DFT results

With r²SCAN+rVV10, we obtain for the band of the Hf-Cl stretch of Cl bonded to Hf (one mode per cell) at the reacting site after the step B-O-H* + HfCl4 → B-O-HfCl3* + HCl (earlier: BCl3 binds at O-H and loses Cl as HCl, then H2O replaces the grafted group's Cl with OH, releasing HCl (twice)) on Q³ α-cristobalite SiO2(101) surface (4.9 SiOH nm⁻²) (slab model with a cell area of 1.6 nm²) (remark: such values missed their lab check in r2SCAN+rVV10; the product may have lower forms; less sure, as it couples to atoms that were held) a harmonic wavenumber of 325 cm-1 and a harmonic wavenumber with D in place of H of 324 cm-1.
With RPBE at r²SCAN's lattice, we obtain for the C_P–Si_In pair in zincblende indium(III) phosphide (F-43m) (charge 0, C3v symmetry, local vibrational mode: the highest of 6 found about its light atoms, shared by the defect's Si and C) (remark: further local modes may be missing) a harmonic wavenumber (64-site cell, one k-point) of 663 cm-1.
Calculations on the band of the rock of NH2 bonded to Si (the higher in wavenumber of 2 such; one mode per cell) at the reacting site after the step Ru(dmbd)(CO)3 → Ru(dmbd)(CO)2* + CO (dmbd = 2,3-dimethylbutadiene) on β-Si3N4(0001) surface terminated with 6.0 NH2 and 6.0 NH per nm² (slab model with a cell area of 1.5 nm²) with rev-vdW-DF2 (remark: such values missed their lab check in r2SCAN+rVV10; the product may have lower forms; less sure, as it couples to atoms that were held) yield a harmonic wavenumber of 882 cm-1.
With GGA-PBEsol, we obtain for the band of the skeletal bend at CH bonded to two C and Ru (the lower in wavenumber of 2 such; 3 modes per cell) at the reacting site after the step Ru(EtCp)2 → C14H17Ru* + H* (Ru(EtCp)2 dissociates at a C-H bond of an ethyl's CH3) on clean Ir(111) (slab model with a cell area of 1.0 nm²) (remark: such values missed their lab check in r2SCAN+rVV10; the product may have lower forms) a harmonic wavenumber (intensity-weighted mean) of 582 cm-1.